Relaxed structures from a DFT study of these cases:
- an O vacancy with 2 N in place of 2 O beside it near the interface of amorphous Al2O3 on β-Ga2O3(-201)
- an O vacancy near the interface of amorphous Al2O3 on β-Ga2O3(-201)

They can include metastable forms and reference structures, such as a clean host or a free molecule. Learned potentials proposed many of the starting structures, and made any amorphous part.

A periodic cell (Al48Ga60N2O159, charge +5, net moment 1 μB), relaxed in r2SCAN:
269
Lattice="10.5862 0 0 0.3246 10.5813 0 0 0 25.3893" pbc="T T T"
Al 0.47 9.916 0.016
Ga 5.967 8.661 0.13
Ga 3.694 6.635 0.209
Ga 9.898 2.24 0.327
Ga 7.832 0.124 0.4
Ga 1.72 4.204 0.443
O 3.394 4.84 0.84
O 5.449 6.929 0.805
O 7.621 9.052 1.027
O 1.002 2.644 1.09
O 6.227 3.998 1.143
O 0.417 5.471 1.087
O 4.779 9.937 1.094
O 9.599 0.452 1.164
O 6.671 1.421 1.242
O 3.904 1.896 1.221
O 8.4 6.098 1.159
O 2.622 7.667 1.28
O 10.494 8.474 1.308
O 1.858 10.411 1.308
O 8.846 3.362 1.411
Ga 6.482 5.862 1.994
Ga 4.369 3.738 2.063
Ga 3.225 9.258 2.129
Ga 2.097 1.573 2.213
Ga 1.05 7.156 2.209
Ga 8.707 8.005 2.174
Ga 5.083 0.781 2.38
Ga 7.292 2.882 2.447
Ga 9.404 4.915 2.466
Ga 10.852 10.092 2.609
O 4.974 5.277 3.136
O 2.8 3.17 3.171
O 9.918 6.685 3.24
O 7.142 7.338 3.156
O 3.335 0.367 3.284
O 5.532 2.504 3.318
O 7.694 4.609 3.36
O 2.072 6.028 3.449
O 4.279 8.191 3.421
O 1.496 8.807 3.396
O 0.649 1.04 3.507
O 9.277 9.432 3.47
O 6.45 10.263 3.507
O 8.322 1.773 3.616
O 10.521 3.923 3.612
Ga 3.805 6.479 3.885
Ga 5.994 8.533 3.945
Ga 1.682 4.329 4.014
Ga 7.796 0.099 4.109
Ga 10.022 2.237 4.115
Ga 3.209 0.515 5.115
Ga 5.405 2.63 5.148
Ga 9.795 6.844 5.076
Ga 7.592 4.734 5.185
Ga 1.41 8.935 5.207
O 4.887 0.973 5.764
O 7.07 3.083 5.812
O 9.265 5.221 5.796
O 3.697 6.606 5.841
O 0.839 7.292 5.801
O 3.06 9.454 5.796
O 1.523 4.462 5.902
O 8.637 8.011 5.886
O 5.864 8.726 5.861
O 7.69 0.261 5.981
O 2.083 1.681 5.99
O 9.869 2.363 5.995
O 4.282 3.808 5.979
O 6.454 5.934 5.957
O 10.838 10.121 6.04
Ga 1.976 6.203 6.846
Ga 7.059 7.493 6.82
Ga 9.23 9.563 6.847
Ga 2.701 3.234 6.922
Ga 10.324 4.09 6.908
Ga 4.882 5.389 6.905
Ga 4.124 8.35 6.887
Ga 0.515 1.123 6.977
Ga 8.126 2.018 7.006
Ga 6.266 10.48 6.955
O 3.147 5.022 7.932
O 5.318 7.174 7.947
O 7.516 9.169 7.886
O 9.307 0.777 8.03
O 0.915 2.872 7.968
O 0.486 5.535 8.024
O 2.542 7.751 7.977
O 4.762 9.873 8.033
O 6.572 1.416 8.071
O 8.758 3.59 8.069
O 1.508 0.075 8.288
O 3.692 2.215 8.262
O 5.912 4.404 8.255
O 10.153 8.476 8.297
O 8.115 6.531 8.369
Ga 5.41 2.698 8.623
Ga 3.24 0.491 8.705
Ga 1.339 8.936 8.678
Ga 7.603 4.789 8.84
Ga 9.938 6.68 8.755
Ga 8.104 8.567 9.479
Ga 2.885 5.283 9.729
Ga 0.687 3.14 9.768
Ga 5.163 7.473 9.763
Ga 9.124 0.947 9.85
O 2.376 3.606 10.37
O 4.539 5.82 10.371
O 9.037 9.809 10.443
O 0.247 1.469 10.471
O 6.842 7.757 10.514
O 3.125 0.704 10.626
O 5.25 2.917 10.553
O 10.155 4.338 10.631
O 1.73 6.425 10.604
O 9.579 7.054 10.619
O 1.222 9.105 10.57
O 4.034 8.596 10.688
O 8.066 2.201 10.761
O 7.362 4.875 10.781
Ga 1.302 0.24 11.425
Ga 3.494 2.53 11.393
Ga 5.511 4.829 11.592
Ga 2.42 7.901 11.598
Ga 6.415 2.073 11.718
Ga 0.237 5.833 11.7
Ga 7.812 6.596 11.75
Ga 10.086 8.742 11.685
N 6.843 0.131 11.822
Ga 8.739 3.715 11.772
Ga 4.478 9.993 11.912
O 4.784 1.24 12.57
O 4.12 4.008 12.59
O 2.706 9.66 12.626
O 10.694 10.325 12.587
O 8.558 8.052 12.74
N 7.542 0.052 12.758
O 2.278 1.885 12.847
O 1.297 4.725 12.805
O 9.073 5.415 12.8
O 6.22 6.134 12.765
O 0.632 7.578 12.777
O 9.818 2.599 12.898
O 3.371 6.899 12.919
O 5.627 8.918 12.983
O 7.053 3.113 13.113
Ga 9.325 0.937 13.446
Ga 0.924 3.053 13.386
Ga 2.941 5.194 13.451
Ga 5.004 7.296 13.58
Ga 7.348 8.934 13.71
Al 3.738 1.497 14.013
Al 2.462 9.883 14.4
Al 9.121 5.665 14.612
Al 0.454 7.759 14.622
O 4.031 10.504 14.721
Al 7.006 3.482 14.878
O 0.978 0.461 15.057
O 8.739 0.878 15.127
O 10.749 6.096 15.102
O 0.844 3.123 15.198
O 8.686 4.06 15.239
O 5.647 4.618 15.244
O 2.907 5.231 15.25
O 1.993 8.412 15.196
O 7.897 6.795 15.293
O 3.413 2.513 15.382
O 5.221 7.443 15.415
O 9.824 8.825 15.427
O 7.103 9.489 15.39
Al 6.344 6.154 15.997
Al 1.732 1.797 16.082
Al 7.075 0.577 16.233
Al 9.957 3.191 16.197
Al 4.021 4.035 16.157
Al 10.291 10.507 16.183
O 6.992 2.394 16.293
Al 5.45 9.034 16.393
Al 1.462 5.404 16.482
Al 8.412 8.28 16.546
O 5.418 0.186 16.965
O 10.46 1.656 17.023
Al 2.144 8.569 17.039
O 10.678 4.418 17.237
O 3.8 9.192 17.246
O 1.401 6.993 17.345
O 8.605 10.356 17.313
O 6.859 5.289 17.42
O 0.839 9.744 17.433
O 2.714 4.445 17.454
O 6.707 8.121 17.454
O 2.359 1.178 17.604
O 5.01 3.53 17.697
O 9.25 7.171 17.735
Al 3.879 0.298 17.917
Al 6.814 3.387 17.93
Al 8.202 5.868 18.396
Al 0.627 0.678 18.472
O 8.524 4.082 18.668
Al 3.801 4.196 18.785
Al 0.285 7.375 18.779
Al 10.288 4.096 18.932
Al 7.934 0.494 18.979
O 6.75 1.872 19.015
Al 6.661 8.248 19.256
O 9.541 0.888 19.496
O 4.397 0.49 19.623
O 10.624 5.736 19.61
O 2.093 7.898 19.619
O 4.221 5.621 19.682
O 4.933 8.378 19.722
O 0.604 2.865 19.781
O 7.521 6.734 19.78
O 7.693 9.594 19.808
O 1.288 0.151 19.979
O 3.535 2.959 20
O 10.298 8.579 19.953
Al 5.281 2.078 20.221
Al 3.614 7.214 20.165
Al 2.01 3.057 20.843
Al 1.291 9.116 20.829
Al 4.424 9.773 20.8
O 5.88 3.715 20.896
Al 0.047 1.247 20.974
Al 9.084 9.359 21.069
Al 5.046 5.287 21.336
Al 0.331 5.775 21.366
Al 7.986 6.384 21.475
O 1.684 4.635 21.677
O 9.249 5.142 21.843
O 4.092 6.849 21.834
O 2.943 9.404 21.773
O 5.477 1.452 21.906
O 10.582 10.215 21.873
O 1.586 1.816 21.971
O 0.902 7.289 22.018
O 8.665 7.902 22.038
O 6.397 6.204 22.115
O 5.576 9.302 22.063
O 9.501 2.152 22.182
O 8.176 10.514 22.271
Al 6.192 0.045 22.739
Al 5.639 3.102 22.726
O 4.3 4.339 22.701
Al 5.48 7.63 22.846
Al 8.911 3.658 22.909
Al 9.258 0.62 23.226
Al 2.685 4.736 23.175
O 7.212 3.671 23.468
Al 3.112 9.385 23.57
Al 1.763 1.7 23.703
Al 1.003 7.334 23.753
Al 8.631 8.188 23.803
O 6.91 7.922 24.019
O 3.072 0.507 24.096
O 2.094 3.385 24.157
O 2.233 6.106 24.224
O 4.283 8.153 24.205
O 0.245 0.997 24.338
O 9.899 6.966 24.281
O 1.53 8.929 24.259
O 5.283 2.388 24.367
O 9.786 4.061 24.415
O 9.42 9.684 24.388
O 6.234 10.48 24.493
O 8.274 1.64 24.643
Al 4.509 0.952 25.122
Al 6.821 2.852 25.121
Al 9.601 5.572 25.312

A periodic cell (Al48Ga60N2O159, charge +6), relaxed in HSE06:
269
Lattice="10.5862 0 0 0.3246 10.5813 0 0 0 25.3893" pbc="T T T"
Al 0.465 9.923 0.011
Ga 5.957 8.67 0.118
Ga 3.68 6.633 0.209
Ga 9.89 2.242 0.329
Ga 7.83 0.13 0.397
Ga 1.708 4.203 0.44
O 3.381 4.839 0.828
O 5.438 6.933 0.78
O 7.62 9.054 1.003
O 0.997 2.64 1.076
O 6.221 3.997 1.136
O 0.41 5.47 1.081
O 4.773 9.942 1.085
O 9.594 0.453 1.152
O 6.666 1.427 1.229
O 3.902 1.896 1.214
O 8.394 6.096 1.156
O 2.614 7.666 1.279
O 10.484 8.476 1.306
O 1.848 10.409 1.307
O 8.84 3.363 1.409
Ga 4.359 3.739 2.049
Ga 6.469 5.868 1.97
Ga 3.218 9.261 2.112
Ga 2.085 1.572 2.208
Ga 1.038 7.16 2.203
Ga 8.696 8.01 2.164
Ga 5.071 0.787 2.368
Ga 7.282 2.888 2.438
Ga 9.389 4.916 2.461
Ga 10.842 10.089 2.6
O 4.963 5.283 3.107
O 7.125 7.345 3.128
O 2.787 3.173 3.151
O 9.906 6.682 3.235
O 3.324 0.368 3.275
O 5.525 2.503 3.312
O 7.688 4.606 3.362
O 2.062 6.028 3.444
O 4.265 8.192 3.409
O 1.476 8.805 3.393
O 0.631 1.041 3.495
O 9.26 9.441 3.454
O 6.438 10.266 3.494
O 8.308 1.776 3.611
O 10.508 3.922 3.608
Ga 3.796 6.478 3.863
Ga 5.98 8.537 3.918
Ga 1.67 4.327 3.993
Ga 7.781 0.103 4.093
Ga 10.007 2.236 4.104
Ga 3.207 0.495 5.106
Ga 5.41 2.61 5.14
Ga 9.794 6.822 5.068
Ga 7.595 4.713 5.183
Ga 1.404 8.917 5.199
O 4.881 0.958 5.757
O 7.068 3.068 5.816
O 9.265 5.205 5.799
O 3.702 6.587 5.824
O 0.834 7.274 5.797
O 5.856 8.712 5.84
O 3.051 9.438 5.788
O 1.525 4.441 5.888
O 8.637 7.987 5.879
O 7.684 0.246 5.97
O 2.088 1.651 6.001
O 9.864 2.344 5.991
O 4.291 3.781 5.987
O 6.462 5.906 5.973
O 10.842 10.092 6.066
Ga 1.982 6.179 6.816
Ga 7.047 7.487 6.79
Ga 9.214 9.547 6.823
Ga 2.703 3.213 6.904
Ga 10.324 4.066 6.893
Ga 4.881 5.369 6.896
Ga 4.122 8.331 6.866
Ga 6.258 10.467 6.944
Ga 0.51 1.108 6.974
Ga 8.122 2.002 7.006
O 3.146 5.011 7.91
O 5.314 7.17 7.936
O 7.51 9.149 7.865
O 9.285 0.767 8.038
O 0.907 2.852 7.952
O 0.495 5.501 8.026
O 2.539 7.728 7.959
O 4.751 9.86 8.021
O 6.562 1.402 8.062
O 8.754 3.573 8.081
O 1.502 0.061 8.303
O 3.685 2.209 8.273
O 5.901 4.389 8.273
O 10.142 8.442 8.284
O 8.12 6.516 8.379
Ga 5.406 2.68 8.619
Ga 1.328 8.912 8.628
Ga 3.238 0.481 8.693
Ga 9.943 6.649 8.73
Ga 7.595 4.775 8.835
Ga 8.123 8.517 9.432
Ga 0.653 3.123 9.74
Ga 2.86 5.295 9.691
Ga 5.172 7.477 9.746
Ga 9.094 0.907 9.859
O 2.332 3.631 10.349
O 4.51 5.833 10.352
O 9.062 9.748 10.411
O 0.213 1.457 10.45
O 6.856 7.732 10.485
O 1.242 9.058 10.53
O 3.103 0.719 10.624
O 5.227 2.877 10.567
O 1.724 6.418 10.606
O 9.586 7.009 10.614
O 10.133 4.271 10.673
O 4.091 8.592 10.747
O 7.346 4.831 10.787
O 7.992 2.078 10.865
Ga 1.311 0.19 11.294
Ga 3.451 2.546 11.322
Ga 5.496 4.852 11.555
Ga 2.425 7.889 11.58
Ga 0.222 5.817 11.676
Ga 7.818 6.57 11.708
Ga 10.085 8.714 11.679
Ga 6.358 2.096 11.809
Ga 8.733 3.629 11.819
N 7.267 10.414 11.851
Ga 4.519 9.935 12.015
O 10.732 10.304 12.517
O 4.871 1.153 12.601
O 4.133 4.005 12.572
O 2.714 9.658 12.595
N 7.557 0.005 12.735
O 6.197 6.151 12.737
O 8.539 8.064 12.702
O 2.335 1.965 12.844
O 1.312 4.783 12.812
O 9.073 5.379 12.779
O 0.608 7.587 12.798
O 3.35 6.91 12.932
O 9.882 2.554 12.952
O 5.702 8.896 13.117
O 7.08 3.111 13.154
Ga 0.967 3.122 13.365
Ga 2.966 5.195 13.451
Ga 4.972 7.294 13.58
Ga 9.797 0.898 13.717
Al 3.749 1.567 13.978
Ga 7.405 8.43 14.025
Al 2.382 9.926 14.324
Al 9.139 5.644 14.559
O 3.556 0.037 14.73
Al 0.418 7.777 14.65
O 0.833 0.531 14.92
Al 7.037 3.473 14.906
O 8.722 0.843 15.143
O 10.726 6.113 15.117
O 7.81 6.778 15.068
O 0.868 3.148 15.191
O 5.655 4.594 15.236
O 1.942 8.492 15.19
O 8.707 4.076 15.259
O 2.925 5.261 15.25
O 3.434 2.562 15.372
O 5.256 7.442 15.437
O 9.791 8.835 15.501
O 7.14 9.469 15.457
Al 6.348 6.115 15.944
Al 1.77 1.826 16.038
Al 7.077 0.587 16.216
Al 9.998 3.247 16.214
Al 4.036 4.064 16.17
O 7.019 2.397 16.318
Al 10.242 10.538 16.269
Al 1.496 5.441 16.501
Al 5.488 9.019 16.458
Al 8.447 8.504 16.801
O 5.416 0.202 16.935
O 10.463 1.685 17.005
Al 2.146 8.618 17.024
O 3.814 9.203 17.242
O 10.717 4.452 17.256
O 1.41 7.04 17.338
O 6.923 5.328 17.368
O 0.861 9.815 17.421
O 8.602 10.36 17.361
O 2.75 4.489 17.459
O 6.739 8.176 17.537
O 2.366 1.192 17.555
O 5.046 3.591 17.706
O 9.259 7.218 17.764
Al 3.885 0.314 17.898
Al 6.841 3.408 17.942
Al 8.213 5.91 18.404
Al 0.65 0.756 18.482
O 8.534 4.116 18.661
Al 3.826 4.233 18.8
Al 0.334 7.386 18.821
Al 10.296 4.122 18.944
Al 7.928 0.537 19.046
O 6.752 1.898 19.027
Al 6.65 8.262 19.336
O 9.551 0.932 19.486
O 4.395 0.509 19.603
O 10.626 5.754 19.625
O 2.083 7.907 19.629
O 0.625 2.87 19.747
O 4.218 5.653 19.703
O 4.916 8.4 19.734
O 7.518 6.741 19.799
O 7.708 9.611 19.828
O 1.294 0.179 19.972
O 3.532 2.975 19.983
O 10.306 8.607 19.951
Al 5.268 2.102 20.225
Al 3.605 7.238 20.198
Al 2.012 3.071 20.837
Al 1.292 9.15 20.827
Al 4.42 9.806 20.802
O 5.864 3.731 20.896
Al 0.047 1.26 20.984
Al 9.096 9.358 21.093
Al 5.036 5.302 21.353
Al 0.32 5.779 21.387
Al 7.982 6.383 21.496
O 1.678 4.642 21.67
O 9.242 5.139 21.845
O 2.942 9.419 21.765
O 5.476 1.459 21.895
O 4.09 6.863 21.852
O 10.587 10.229 21.865
O 1.579 1.836 21.963
O 0.894 7.291 22.024
O 8.669 7.901 22.044
O 5.582 9.318 22.046
O 6.389 6.22 22.118
O 9.497 2.158 22.178
O 8.181 10.523 22.27
Al 6.194 0.056 22.739
Al 5.629 3.109 22.726
O 4.286 4.342 22.697
Al 5.475 7.652 22.849
Al 8.9 3.656 22.918
Al 9.255 0.632 23.233
Al 2.675 4.745 23.175
O 7.201 3.668 23.463
Al 3.107 9.398 23.569
Al 1.752 1.713 23.7
Al 0.999 7.343 23.758
Al 8.628 8.196 23.812
O 6.906 7.941 24.007
O 3.062 0.521 24.085
O 2.074 3.398 24.149
O 2.235 6.119 24.217
O 4.282 8.179 24.197
O 0.239 1.005 24.33
O 9.893 6.971 24.283
O 1.527 8.938 24.254
O 5.276 2.39 24.358
O 9.77 4.067 24.415
O 9.423 9.691 24.379
O 6.224 10.489 24.484
O 8.271 1.644 24.637
Al 4.502 0.957 25.114
Al 6.812 2.848 25.118
Al 9.595 5.575 25.311

A periodic cell (Al48Ga60N2O159, charge +5, net moment 1 μB), relaxed in HSE06:
269
Lattice="10.5862 0 0 0.3246 10.5813 0 0 0 25.3893" pbc="T T T"
Al 0.471 9.922 0.011
Ga 5.965 8.669 0.116
Ga 3.686 6.638 0.208
Ga 9.893 2.244 0.328
Ga 7.836 0.13 0.399
Ga 1.713 4.207 0.437
O 3.386 4.842 0.831
O 5.445 6.935 0.786
O 7.622 9.057 1.01
O 1.001 2.644 1.076
O 6.225 3.998 1.139
O 0.414 5.474 1.082
O 4.777 9.942 1.091
O 9.599 0.454 1.155
O 6.669 1.426 1.236
O 3.904 1.897 1.218
O 8.399 6.099 1.16
O 2.621 7.668 1.285
O 10.49 8.479 1.311
O 1.853 10.412 1.311
O 8.846 3.364 1.416
Ga 6.473 5.871 1.979
Ga 4.362 3.743 2.054
Ga 3.223 9.265 2.12
Ga 2.088 1.578 2.211
Ga 1.044 7.165 2.21
Ga 8.701 8.014 2.168
Ga 5.076 0.789 2.374
Ga 7.286 2.89 2.441
Ga 9.394 4.921 2.465
Ga 10.847 10.095 2.603
O 4.965 5.289 3.115
O 7.13 7.35 3.137
O 2.788 3.18 3.156
O 9.911 6.69 3.24
O 3.327 0.376 3.281
O 5.527 2.51 3.315
O 7.689 4.613 3.362
O 2.068 6.032 3.448
O 4.274 8.195 3.416
O 1.483 8.813 3.399
O 0.633 1.049 3.495
O 9.264 9.446 3.457
O 6.445 10.269 3.5
O 8.314 1.779 3.615
O 10.516 3.927 3.608
Ga 3.799 6.485 3.879
Ga 5.987 8.541 3.936
Ga 1.675 4.334 4.008
Ga 7.787 0.108 4.104
Ga 10.012 2.244 4.112
Ga 3.207 0.512 5.113
Ga 5.405 2.627 5.145
Ga 9.795 6.839 5.075
Ga 7.592 4.731 5.186
Ga 1.407 8.933 5.208
O 4.885 0.971 5.753
O 7.069 3.08 5.807
O 9.266 5.216 5.788
O 3.7 6.601 5.838
O 0.839 7.288 5.792
O 3.058 9.451 5.786
O 1.525 4.458 5.899
O 8.64 8.003 5.893
O 5.864 8.722 5.854
O 7.688 0.256 5.978
O 2.084 1.672 5.999
O 9.868 2.361 5.995
O 4.286 3.8 5.989
O 6.459 5.926 5.973
O 10.839 10.113 6.056
Ga 1.973 6.202 6.843
Ga 7.054 7.496 6.817
Ga 9.223 9.56 6.843
Ga 2.698 3.231 6.918
Ga 10.318 4.09 6.91
Ga 4.878 5.387 6.906
Ga 4.12 8.35 6.884
Ga 6.26 10.483 6.95
Ga 0.51 1.124 6.979
Ga 8.122 2.021 7.009
O 3.142 5.027 7.931
O 5.312 7.184 7.95
O 7.512 9.168 7.883
O 9.296 0.784 8.035
O 0.907 2.876 7.97
O 0.476 5.541 8.014
O 2.531 7.757 7.96
O 4.751 9.882 8.02
O 6.561 1.422 8.057
O 8.746 3.599 8.062
O 1.504 0.074 8.292
O 3.689 2.214 8.262
O 5.906 4.402 8.261
O 10.145 8.473 8.301
O 8.114 6.53 8.378
Ga 5.403 2.698 8.625
Ga 3.233 0.493 8.705
Ga 1.331 8.935 8.669
Ga 7.594 4.793 8.842
Ga 9.932 6.679 8.756
Ga 8.102 8.572 9.475
Ga 2.891 5.278 9.73
Ga 0.692 3.132 9.772
Ga 5.17 7.477 9.767
Ga 9.12 0.941 9.857
O 2.38 3.603 10.367
O 4.542 5.824 10.367
O 9.043 9.8 10.443
O 0.244 1.463 10.467
O 6.852 7.749 10.508
O 3.114 0.703 10.627
O 5.25 2.905 10.555
O 10.165 4.324 10.647
O 1.744 6.416 10.617
O 9.589 7.04 10.625
O 1.228 9.087 10.562
O 4.05 8.597 10.707
O 8.066 2.194 10.774
O 7.361 4.87 10.788
Ga 1.299 0.219 11.396
Ga 3.494 2.529 11.395
Ga 5.511 4.843 11.593
Ga 2.43 7.895 11.599
Ga 6.414 2.084 11.729
Ga 0.243 5.829 11.703
Ga 10.085 8.729 11.688
N 6.834 0.14 11.847
Ga 8.746 3.704 11.781
Ga 7.817 6.591 11.755
Ga 4.47 9.998 11.936
O 4.772 1.242 12.572
O 4.125 4.018 12.581
O 2.697 9.66 12.617
O 10.699 10.316 12.571
O 8.552 8.05 12.741
N 7.554 0.057 12.755
O 1.304 4.729 12.813
O 9.074 5.405 12.807
O 6.218 6.146 12.762
O 0.628 7.573 12.783
O 2.281 1.907 12.851
O 9.827 2.587 12.909
O 3.381 6.901 12.93
O 5.626 8.928 13.008
O 7.058 3.111 13.124
Ga 0.926 3.062 13.394
Ga 9.373 0.924 13.473
Ga 2.947 5.195 13.454
Ga 5.01 7.302 13.592
Ga 7.352 8.942 13.712
Al 3.719 1.514 14.008
Al 2.431 9.895 14.384
Al 9.132 5.648 14.617
Al 0.451 7.752 14.628
O 3.986 10.53 14.711
Al 7.018 3.467 14.887
O 0.938 0.464 15.039
O 8.725 0.843 15.125
O 10.755 6.089 15.107
O 0.848 3.116 15.204
O 1.983 8.425 15.191
O 8.698 4.046 15.252
O 5.659 4.601 15.253
O 2.914 5.224 15.251
O 7.909 6.768 15.306
O 3.409 2.517 15.388
O 5.241 7.426 15.427
O 9.823 8.809 15.44
O 7.121 9.457 15.405
Al 6.357 6.13 15.998
Al 1.725 1.778 16.075
Al 7.081 0.559 16.238
Al 9.977 3.2 16.215
Al 4.024 4.029 16.167
Al 10.273 10.498 16.198
O 6.994 2.377 16.295
Al 5.472 9.002 16.421
Al 1.484 5.409 16.492
Al 8.415 8.249 16.542
O 5.421 0.163 16.957
O 10.461 1.655 17.022
Al 2.144 8.577 17.03
O 10.707 4.419 17.248
O 3.807 9.179 17.242
O 1.406 7.002 17.345
O 8.611 10.365 17.324
O 6.861 5.279 17.43
O 0.84 9.748 17.431
O 2.741 4.469 17.463
O 6.725 8.108 17.472
O 2.359 1.16 17.589
O 5.017 3.525 17.704
O 9.257 7.16 17.742
Al 3.881 0.286 17.904
Al 6.819 3.378 17.926
Al 8.203 5.864 18.401
Al 0.624 0.677 18.472
O 8.538 4.081 18.654
Al 3.819 4.204 18.796
Al 0.293 7.372 18.785
Al 10.295 4.102 18.937
Al 7.94 0.497 18.985
O 6.755 1.873 19.019
Al 6.677 8.246 19.27
O 9.546 0.892 19.496
O 4.396 0.491 19.611
O 10.626 5.739 19.618
O 2.101 7.899 19.624
O 4.228 5.627 19.694
O 4.945 8.38 19.721
O 0.603 2.87 19.786
O 7.53 6.729 19.787
O 7.707 9.595 19.812
O 1.289 0.159 19.977
O 3.533 2.963 20
O 10.31 8.582 19.953
Al 5.279 2.08 20.219
Al 3.623 7.221 20.172
Al 2.009 3.06 20.843
Al 1.298 9.124 20.818
Al 4.432 9.777 20.793
O 5.871 3.714 20.9
Al 0.048 1.251 20.973
Al 9.095 9.358 21.071
Al 5.047 5.29 21.344
Al 0.329 5.773 21.372
Al 7.99 6.383 21.482
O 1.685 4.637 21.676
O 9.248 5.138 21.847
O 4.102 6.855 21.836
O 2.95 9.408 21.764
O 5.483 1.451 21.899
O 10.585 10.218 21.867
O 1.583 1.822 21.969
O 0.902 7.282 22.023
O 8.673 7.9 22.035
O 6.401 6.208 22.115
O 5.579 9.309 22.056
O 9.499 2.151 22.185
O 8.181 10.507 22.278
Al 6.195 0.046 22.738
Al 5.636 3.101 22.721
O 4.298 4.342 22.703
Al 5.483 7.64 22.84
Al 8.906 3.654 22.914
Al 9.262 0.62 23.225
Al 2.683 4.741 23.173
O 7.206 3.662 23.466
Al 3.114 9.391 23.562
Al 1.757 1.706 23.7
Al 1.003 7.338 23.754
Al 8.634 8.198 23.797
O 6.912 7.935 24.007
O 3.066 0.513 24.091
O 2.083 3.394 24.15
O 2.237 6.112 24.22
O 4.285 8.164 24.197
O 0.244 1.001 24.335
O 9.897 6.973 24.282
O 1.534 8.931 24.256
O 5.279 2.386 24.36
O 9.772 4.066 24.419
O 9.427 9.688 24.385
O 6.225 10.483 24.487
O 8.274 1.641 24.644
Al 4.505 0.953 25.117
Al 6.814 2.845 25.118
Al 9.598 5.578 25.312
